| compound | symmetry | system | functional | remark | result |
|---|---|---|---|---|---|
| Ga adatom on Ta(110) | - | - | r2SCAN+rVV10 | this method missed its lab check on barriers | hopping diffusion barrier in the easiest direction 0.406 eV |
| interstitial F at the (112)[1-10] symmetric tilt grain boundary in θ-CuAl2 | - | 1.21 solute atoms per nm² | GGA-PBEsol | not checked against measurements; may include another fault beside the boundary; a lower structure may exist | segregation energy from the same sort of site in bulk CuAl2 (negative if bound) (most stable site) -0.27 eV |
| amorphous In-Ga-Zn-O (In:Ga:Zn = 3:2:1) | - | O atom (bonded to 2 In, 1 Ga and 1 Zn; to 1 In, 1 Ga and 1 Zn without the defect; 2.43 Å from the defect) at interstitial H (charge -1; as H on metal; nearest metals In at 1.9 Å, In at 1.9 Å, Zn at 2.3 Å, In at 2.7 Å and Ga at 3.3 Å) | HSE06 on r2SCAN geometries | such values missed their lab check; a learned potential made the glass; usually not the lowest form at this charge | quadrupole coupling C_Q of ¹⁷O -2.54 MHz |
| INT3 of Si-N bond hydrolysis in the SiF₃-N(CH₃)₂ cluster model of SiCN in water | - | 3 further explicit waters, in pure water, associative path; at this point: adduct | B3LYP-D4/C-PCM | - | Si-N distance (bond to the leaving group) 1.982 Å; Si-O distance (new bond) 1.637 Å; angle between the new bond and the bond to the leaving group 88 degrees |
| α-cristobalite SiO₂(101) surface with 4.9 single silanol groups/nm² | - | reaction O-H* + Si(OMe)4 + NH3 → O-Si(OMe)3* + MeOH + NH3 (first ligand exchange), calculated in a cell of 1.63 square nanometers | HSE06-D3(BJ)//r2SCAN+rVV10 with a ωB97M-V cluster correction | r2SCAN+rVV10 missed its lab check on barriers; a lower path may exist | activation barrier (from the adsorbed state) 0.70 eV; transition-state energy (relative to the separated reactants) -1.02 eV; reverse barrier (from the adsorbed products) 0.74 eV; overall barrier (largest rise from any state to a later one, desorption included) 1.07 eV |
| protolytic elimination of HF from SiF(OH)₃ + H₂O to form Si(OH)₄ in the gas phase | - | - | r2SCAN-D4//ωB97X-D3(BJ) | the same calculation in ωB97M-V missed its lab check on activation energies | activation enthalpy at 298 K (from separated reactants, singlet path) 83.2 kJ/mol |
| gas-phase protolysis Pt(CH3)3Cp + N2H4 → Pt(NH2NH)(CH3)3 + CpH | - | - | transition-state theory with Eckart tunneling on PW6B95-D3(BJ)//ωB97X-D3(BJ) | the same calculation in ωB97M-V missed its lab check on rates | log10 of the rate constant in cm³ molecule⁻¹ s⁻¹ (100 °C, high-pressure limit) -30.0; log10 of the rate constant in cm³ molecule⁻¹ s⁻¹ (200 °C, high-pressure limit) -27.0; log10 of the rate constant in cm³ molecule⁻¹ s⁻¹ (300 °C, high-pressure limit) -24.9; log10 of the rate constant in cm³ molecule⁻¹ s⁻¹ (400 °C, high-pressure limit) -23.5 |
| Ga on As's site near the interface of pseudomorphic In0.5Ga0.5As on InP(001) | - | 9.6 Å into the In0.5Ga0.5As from interface 2, at a site bonded to 2 Ga + 2 In | r2SCAN meta-GGA | one site in one model; shallow levels aren't counted | stable charge across the gap of In0.5Ga0.5As 0.00 e |
| amorphous SnO2 | - | reaction Sn-O + H2 → Sn-H + H-O of one molecule with one Sn-O bond, at one 2.05 Å bond picked for a low transition state, with the attacked Sn bonded to 5 O, and the leaving O to 3 Sn at angles of 102° and 131° to the bond | r2SCAN+rVV10 | barely checked against measurements; a learned potential made the glass; other bonds change too; probably about 0.2 eV too low, to judge by coupled cluster on molecules; the search is unsure in glasses with a metal; reducing the cations instead may be far more favourable; the H passes by way of another atom; the attacked bond doesn't fully break | transition-state energy (relative to the free gas and the empty glass) 0.49 eV; activation barrier (from the molecule's lowest state beside the bond) 0.14 eV |
| monoclinic HfO2 | P21/c | Y on Hf's site next to interstitial F, charge -2, atom: Y with 7 O at 2.19 to 2.42 Å and 1 F at 2.43 Å, part of the defect | PBEsol ΔSCF on r2SCAN geometries | such values missed their lab check, which had only other elements | core-level Y 3d binding-energy shift (relative to Y on Hf's site at charge -1) 0.11 eV |
| ordered Mg₀.₇₅Cd₀.₂₅Te | P4̄3m, No. 215 | Si-on-Te substitution, ordered structure, atoms exchanged with the bulk elements | HSE06 hybrid DFT | not checked against measurements | formation energy with Fermi level at valence band top (charge -2) 7.94 eV |
| hydrolysis of the Hf–O bond in the HfO₂ cluster model Hf(OH)₃-OHf(OH)₃ by H2O in aqueous solution | - | no additional explicit waters, 1 M etchant, hydrolysis path | B3LYP-D4/C-PCM | this method missed its lab check; the metal has fewer neighbors than in many solids, so may react far more easily than its film; the metal may hold too few waters; ωB97M-V's barriers on metals are below measured ones; forms with a further bridge, which can be much lower, were left out | Gibbs energy rise at 25 °C (between the two points that set ωB97M-V's barrier) 48.0 kJ/mol |